{"formula": "lead cadmium telluride (Pb3CdTe4)", "sg": "Pmmm", "case": "+1% biaxial strain in the (001) plane", "xc": "r2SCAN", "average volume per atom [Å³ per atom]": 34}
{"formula": "calcium lead telluride (Ca4PbTe5)", "sg": "I4/mmm", "case": "+5.4% shear strain between [100] and [001]", "xc": "rMS-RPBEl", "computed minimum direct energy gap [eV]": 1.276}
{"formula": "K3RbGe2As4", "sg": "Cm", "xc": "AM05", "harmonic average of the effective mass of holes over crystal directions [m_e]": 1.044}
{"formula": "RuRh2In3 intermetallic", "sg": "P4/mmm", "xc": "r2SCAN", "lattice parameter a [angstrom]": 3.210, "c lattice constant [angstrom]": 9.558, "theoretical density [g/cm³]": 10.98, "nearest-neighbor distance averaged over all atoms [angstrom]": 2.761, "mean interatomic distance between indium and its 8 nearest neighbouring atoms [angstrom]": 2.773}
{"formula": "zircon (ZrSiO4)", "case": "+3% biaxial strain in the (110) plane", "xc": "SevenNet-l3i5 (machine-learned potential)", "energy relative to the unstrained structure [meV atom⁻¹]": 17.92, "half-trace of the in-plane stress tensor (compression negative) [GPa]": 8.397}
{"formula": "Sr2Ag intermetallic", "sg": "Pnnm", "xc": "HSE06", "remark": "without LO-TO splitting", "maximum zone-center phonon frequency (no LO-TO splitting) [1/cm]": 119}
{"formula": "lanthanum orthotantalate (LaTaO4)", "sg": "P2/c", "xc": "PBEsol", "elastic Debye temperature θD [K]": 397.1}
{"formula": "MgCd2Zn2Se5", "sg": "Imm2", "xc": "MACE-MPA-0+D3(BJ) (machine-learned potential)", "average volume per atom [Å³ per atom]": 26}
{"formula": "YIn3GaN5", "sg": "R3m", "xc": "r2SCAN", "formation energy per atom [eV per atom]": -0.4}
{"formula": "K2TiO3", "sg": "Imm2", "xc": "r2SCAN", "remark": "without LO-TO splitting", "maximum zone-center phonon frequency (no LO-TO splitting) [1/cm]": 835}
{"formula": "Nb2Ru intermetallic", "sg": "P-3m1", "case": "at 6 GPa", "xc": "LDA", "average volume per atom [Å³ per atom]": 16}
{"formula": "mercury zinc telluride (HgZn2Te3)", "sg": "P3m1", "case": "+2.4% shear strain between [1-100] and [11-20]", "xc": "HSE06", "computed Eg [eV]": 1.0}